Simulation summary

formula & case & theory & mean in-plane stiffness (2D Young's modulus) [N/m] \\
\hline
ordered W0.5Mo0.5S2 & atomically thin sheet & GFN1-xTB (tight binding) & 95.40 \\
carbon (C) & atomically thin sheet & SCAN & 361.6 \\
indium monosulfide (InS) & atomically thin sheet & DFT-PBEsol & 28.08 \\
Cl2 Nb1 S2 & atomically thin sheet & DFT-PBEsol & 54.62 \\
tin platinum selenide (SnPtSe4) & atomically thin sheet & DFT-PBEsol & 66.96 \\
Mo1 S1 Se1 & atomically thin sheet & GFN1-xTB (tight binding) & 36.01 \\
Nb1 S1 Se1 & atomically thin sheet & MACE-MPA-0 (machine-learned potential) & 66.42 \\
ordered InTe0.5Se0.5 & atomically thin sheet & PBEsol+D3(BJ) & 48.68 \\
MoSeTe & sheet & DFT-r2SCAN & 90.98 \\
stannic oxide (SnO2) & atomically thin sheet & MACE-MPA-0 (machine-learned potential) & 109.7 \\
S1 Se1 W1 & atomically thin sheet & GFN1-xTB (tight binding) & 112.1 \\
C2 Sb1 Ta1 & atomically thin sheet & DFT-PBEsol & 139.7 \\